When CuSbTe2 (space group C2/m) is calculated with r²SCAN+rVV10, the largest principal value of the r2SCAN BTE lattice thermal conductivity tensor at 300 K is 1.74 W/mK.